Simulation summary

Within r2SCAN on r2SCAN+rVV10 geometries, a C atom (in C3H9Si; bonded to 3 H and Si; one of 3 alike) of reacted SiMe3Cl (split into C3H9Si (on F) and Cl (on Zn)) on wurtzite ZnO(101̄0) fluorinated to 11.9 F/nm² (at a coverage of 0.75/nm²) (remark: the surface is metastable, as it has a lower form; other products may be lower) is found to have a Bader charge on C in the ground state of -0.76 e, a final-state Bader charge of C, including the core-hole charge of -1.42 e and an increase in the adsorbate's Bader electron population with the core hole (an overestimate of the charge transfer) of 0.10.
The band of the rock of BH2 bonded to Ge (one mode per cell) at the reacting site after the step BH3(g) → BH2* + H* (at two bonded surface atoms (bare Ge and bare Ge)) on H/Ge(110) (H-capped everywhere but the reacting site) (1.4 nm² supercell) was studied in rev-vdW-DF2 (remark: not checked against measurements; the product may have lower forms), where its I_IR per cell (E ⊥ surface) equals 0.0 km/mol.